TeS7Cl2 (Pnma) by r2SCAN+rVV10 → distance between nearest sulfur atoms 2.01 Å, shortest Te–Cl distance 2.42 Å
tetragonal CaLaNiO4 (I4mm) by r2SCAN+U → density of states at the Fermi energy 0.12 per eV per atom
tetragonal SrY2S4 (I-42d) by r2SCAN meta-GGA → m_h* (ab plane) 0.84 m₀, c-axis hole effective mass 5.2 m₀
rhombohedral Y8P3Se4S (R-3m) by r2SCAN meta-GGA → L* (CIELAB colour) 45, CIELAB a* (+ red, − green) 29, CIELAB b* -10, chroma C* 31
Cs3ScPo3 (C2/m) by r2SCAN+rVV10 → V_zz(Sc) 2.38 ×10²¹ V/m², η_Q(Sc) 0.01, magnitude of the Sc quadrupole coupling constant 12.7 MHz, frequency of the uppermost Sc NQR line 2.71 MHz
trigonal LaCeO2Se (P3m1) by r2SCAN meta-GGA → formation energy per atom -3.35 eV per atom
orthorhombic Cu6TaO8 (F222) by r2SCAN+U → resistivity–mean free path product along the worst axis 750 ×10⁻¹⁶ Ω m², spin polarization P of the electric current -60 %
La2ZnFeO6 (R-3) by r2SCAN+U → fractional change in magnetic moment per fractional change in volume 0.19, bulk modulus 167 GPa
orthorhombic Sr2MgSe3 (Pnma) by r2SCAN+rVV10 → mean atomic volume 27.4 Å³ per atom
ZnAlVO4 (Imma) by r2SCAN+U → formation energy per atom -2.64 eV per atom
tetragonal Ba2TeSe (P4/mmm) by r2SCAN+rVV10 → energy above the convex hull 38 meV atom⁻¹, atomization energy per atom 4.63 eV per atom, volumetric mass density 5.02 g/cm^3, heat of formation with spin-orbit effects included -2.213 eV per atom
trigonal CaGa2Si2 (P-3m1) by r2SCAN meta-GGA → shortest Ga–Si distance 2.46 Å, shortest Ca–Si distance 3.05 Å